tetragonal Y₃CBi [P4/mbm, No. 127], (100) facet, 6.9 Å film | DFT (PBEsol) | E_surf 1.1 J m⁻²
trigonal TiVN [P3m1, No. 156] | optB86b-vdW (remark: doubtful: it includes the strain energy of another functional's geometry) | formation energy -1.3 eV per atom
trigonal Li₂PdBr₆ [P3̄1m, No. 162], neutral bromine vacancy (VBr), 27-atom cell | r2SCAN+D3(BJ) | total spin magnetic moment of the cell 1 Bohr magnetons | maximum local spin moment 0.446 Bohr magnetons
triclinic MoOBr₄ [P1, No. 1] | r2SCAN+rVV10 | electron effective mass m* 0.81 m_e
tetragonal MgIr₂O₆ [P4₂/mnm, No. 136] | HSE06 hybrid DFT (remark: doubtful: it includes the strain energy of another functional's geometry) | formation energy -1.1 eV per atom
Pt4Cu3Al3 [P3m1], (11-20) surface, 6.2 Å film | r2SCAN meta-GGA | average nearest-neighbor distance ⟨dNN⟩ 2.486 Å | separation of the film's two opposite outermost atomic planes 4.252 Å | minimum nearest-neighbour distance 2.444 Å
Mn₂CoO₆, neutral oxygen vacancy (VO) (next to 1 Co and 2 Mn) in a sheet, 27-atom cell | HSE06 hybrid DFT (remark: not the ground state; doubtful: the cell's symmetry or starting geometry may have kept it from a lower structure) | electron affinity (EA) 6.6 eV
orthorhombic ZrW₂O₈ [Pmn2₁, No. 31], chlorine dopant on an oxygen site (ClO) (site 4 of 6), 1 in 32 | vdW-DF-cx (remark: doubtful: it includes the strain energy of another functional's geometry) | substitutional energy 1.9 eV
TaNbGe [Pnma], (001) surface, 16.9 Å film | HSE06 hybrid DFT | work function Φ 4.2 eV
monoclinic CaBiS₂Cl [C2/m, No. 12], (100) facet, 19.7 Å film | HSE06 hybrid DFT | calculated Eg^dir 1.996 eV
tetragonal VCuAl [P4/nmm, No. 129], (001) facet, 8.4 Å film | r2SCAN meta-GGA | near-Fermi-level density of states (DOS, window half-width ≈ 0.2 eV) 0.557 states/eV per atom
Ti8Si [I4/mmm], (100) surface, 4.3 Å film | N12 (remark: doubtful: it includes the strain energy of another functional's geometry) | E_surf 2.2 J m⁻²
monoclinic Hf₅Ti₂C₇ [C2/m, No. 12], neutral hafnium vacancy (VHf) (site 1 of 3), 42-atom cell, from the pure elements | PET-OMat-S (machine-learned potential) | ΔEf 9.0 eV
orthorhombic Ti₂NbB₄ [Immm, No. 71], neutral boron vacancy (VB) (3-fold site), 35-atom cell | r2SCAN meta-GGA | near-Fermi-level density of states (DOS, window half-width ≈ 0.4 eV) 0.342 states/eV per atom
MgSeO4 [I-4], (100) surface, 8.1 Å film | DFT (PBEsol) | ionisation energy 8.7 eV
Pt2Cu5 [C2/c], (001) surface, 10.2 Å film | r2SCAN meta-GGA | work function Φ 4.6 eV
tetragonal Cs₂OsCl₅Br [I4mm, No. 107], (100) facet, 7.3 Å film | HSE06 hybrid DFT | electron affinity (EA) 4.6 eV
fergusonite GdTaO₄ [C2/c, No. 15], (110) facet, 14.4 Å film | N12 | maximum local spin moment 6.751 Bohr magnetons
monoclinic NbSn₃S₈ [P2/m, No. 10] | rVV10 | bulk modulus B 36 GPa
rhombohedral CaIn₂SnO₆ [R3, No. 146], neutral native calcium interstitial (Caᵢ), 30-atom cell | GW (G0W0@HSE06) (remark: doubtful) | calculated widest band gap in the vicinity of the Fermi level 1.694 eV
tetragonal ordered In₀.₄Al₀.₆P₀.₂As₀.₈ [I4̄m2, No. 119], neutral aluminum vacancy (VAl) (next to 2 As and 2 P), 30-atom cell, from the pure elements | r2SCAN+D3(BJ)-ATM (remark: doubtful: it includes the strain energy of another functional's geometry) | ΔEf 5.0 eV
rhombohedral Ba₃CaNi [R3̄m, No. 166], zinc dopant on a nickel site (ZnNi), 1 in 7 | DFT-LDA | near-Fermi-level density of states (DOS, window half-width ≈ 0.4 eV) 0.985 states/eV per atom
PtHg, (110) film, about 8 Å thick | DFT (PBEsol) | work function Φ 4.9 eV
Cs2RbAg3As2 [R-3m] | PET-MAD-S 1.6+D3(BJ) (machine-learned potential) | formation energy -0.4 eV per atom